Simulation summary

compound	case	functional	remark	reaction free energy ΔG (T = 25 °C, p = 1 bar for each gas) [eV]	reaction free energy ΔG (T = 400 °C, p = 1 bar for each gas) [eV]	reaction free energy ΔG (T = 900 °C, p = 1 bar for each gas) [eV]
amorphous SiO_x (x = 1.5) in a supercell of composition Si₄₄O₆₆	reaction Si-Si + H2O → Si-OH + H-Si of one molecule with one Si-Si bond, one typical bond, r = 2.31 Å, attacked Si with CN_O = 1 and CN_Si = 3, leaving Si with CN_O = 3 and CN_Si = 1, leaving-atom angles to the bond 105°/111°/116°	r2SCAN+rVV10	this method missed its lab check on reaction energies; the glass is a bond-switching model	0.18	0.83	1.67
amorphous Si3N4	reaction Si-N + NH3 → Si-NH2 + H-N of one molecule with one Si-N bond, at one 1.74 Å bond picked as typical, with the attacked Si bonded to 4 N, and the leaving N to 3 Si at angles of 118° and 124° to the bond	r2SCAN+rVV10	this method missed its lab check on reaction energies; a learned potential made the glass; other bonds change too; the attacked bond doesn't fully break	3.15	3.83	4.72
silicon-rich hydrogenated amorphous silicon nitride (SiN:H) with 13% H (modelled as Si52N56H16)	reaction Si-Si + HF → Si-F + H-Si of one molecule with one Si-Si bond, at one 2.44 Å bond picked for a low product, with the attacked Si bonded to 3 N and 1 Si, and the leaving Si to 3 N and 1 Si at angles of 90°, 114° and 119° to the bond	r2SCAN+rVV10	this method missed its lab check on reaction energies; the glass is a bond-switching model	-1.29	-0.68	0.10
amorphous Hf₂Si₂O₅N₂ network	reaction Si-N + HF → Si-F + H-N of one molecule with one Si-N bond, at one 1.68 Å bond picked as typical, with the attacked Si bonded to 3 O and 1 N, and the leaving N to 2 Si and 1 Hf at angles of 117° and 121° to the bond	r2SCAN+rVV10	this method missed its lab check on reaction energies; a learned potential made the glass; other bonds change too; the search is unsure in glasses with a metal; the molecule splits at another bond first	-0.13	0.47	1.24